vacuum-separated ZrO2 (011) slab containing 8 cation planes and constructed from the non-centrosymmetric orthorhombic structure (space group Pca2_1), polar axis c, 1×2 cell, with 3 × (F⁻ added on the positive face and O replaced by F on the negative face) per 76 Å² cell
functional: LDA on r2SCAN+rVV10 geometries
remark: not checked against measurements
energy of the crystal that it was cut from relative to the bulk monoclinic (P21/c) phase: 40.1 meV per cation

vacuum-separated Hf0.5Zr0.5O2 (010) slab containing 2 cation planes and constructed from the non-centrosymmetric orthorhombic structure (space group Pca2_1), polar axis c, Hf and Zr in alternate planes, with 2 × (O replaced by 2 F) on each face per 27 Å² cell
functional: r2SCAN+rVV10
remark: not checked against measurements
energy of the crystal that it was cut from relative to the bulk monoclinic (P21/c) phase: 38.7 meV per cation

a free-standing (112) film of 8 cation layers cut from tetragonal (P42/nmc) HfO2, indexed on a 3.6 × 3.6 × 5.2 Å cell, with 1 × (3 O replaced by 2 N) on each face per 36 Å² cell
functional: HSE06 on r2SCAN+rVV10 geometries
remark: not checked against measurements
energy of the crystal that it was cut from relative to the bulk monoclinic (P21/c) phase: 154.7 meV per cation